We ran r²SCAN on r²SCAN+rVV10 geometries on a surface Hf atom (bonded to 6 O, and to Cl of the adsorbate; 1.3 Å below the adsorbate-free surface's top heavy atom) beside reacted GeCl4 (split into Cl3Ge (on O) and Cl (on Hf)) on amorphous HfO₂ bearing 6.7 OH groups per square nanometer (surface coverage 0.84 nm⁻²) (remark: one small patch, and a learned potential made the glass; other products may be lower) and found that its ground-state partial charge on Hf from Bader analysis is 2.65 e and its Bader atomic charge q(Hf) in the core-hole final state, hole charge counted is 2.77 e.